Formula, Case, Functional, Remark, Isotropic hyperfine coupling constant of ⁶⁷Zn [MHz], ⁶⁷Zn anisotropic hyperfine constant b (A∥ = a + 2b) [MHz]
O1 Zn1, "Ag–Li complex (Ag_Zn–Li_Zn), charge -1, spin 1/2, about Cs symmetry, nucleus: Zn with 4 O at 1.94 to 1.99 Å, 3.0 Å from the atom with the most spin, mean of 2 alike", PBEsol on HSE06 geometries, the isotropic part lacks core polarization, -3.91, -1.00
corundum (Al2O3), "N–Zn complex (N_O–Zn_Al), charge -1, spin 1/2, about C1 symmetry, nucleus: Zn with 5 O at 1.94 to 2.19 Å and 1 N at 2.20 Å, part of the defect, 2.2 Å from the atom with the most spin", PBEsol on HSE06 geometries, the isotropic part lacks core polarization, 4.80, 7.84